Computed values

Crystal  Space group  Case  Functional  Remark  Result
AlInP₂  P4̄m2  Mg incorporated on the Al sublattice  r2SCAN with HSE06 band edges  -  (-1/0) acceptor level above the valence band 0.07 eV; (-1/0) acceptor level below the conduction band 2.20 eV
pseudocubic P₄Si₃  P4̄3m  Al incorporated on the Si sublattice, growth conditions most conducive to defect formation  r2SCAN with HSE06 band edges  -  formation energy ΔEf with the Fermi level at the center of the bandgap 0.92 eV
C49 Si₂Ti  -  P as a dilute alloying solute  r²SCAN  it replaces Si; with a chemical potential of -0.05 eV for the replaced atom  solution energy E_sol (elemental solute reference) -0.13 eV
PbSe  Cmcm  neutral Pb vacancy, Pb-rich  r2SCAN+rVV10  -  formation energy E_f 2.5 eV